Computed values

Crystal	Space group	Theory	Electron-phonon interaction constant λ_el-ph	Share of the total EPC constant due to the three lowest-frequency phonon branches [%]	T_c [K]	Superconducting critical temperature T_c (anisotropic calculation) [K]	Electronic specific heat coefficient γ including electron-phonon enhancement [mJ/(K² mol of formula units)]	Spin-summed Fermi-level DOS [per eV per atom]
La2CuSb4	P-4m2	PBEsol + SOC	0.34	18	0.00	0.11	9.0	0.41
Sr2Pd2In	C2/c	r2SCAN	0.17	21	0.00	0.00	4.2	0.31